Calculated properties

Compound & Space group & Functional & Density ρ [g/cm3] & expt. \\
\hline
dibasic calcium phosphate (CaHPO$_4$) & Cc & PBEsol & 2.99 & CaHPO4 (triclinic, P-1): density 2.92 g/cm³ \\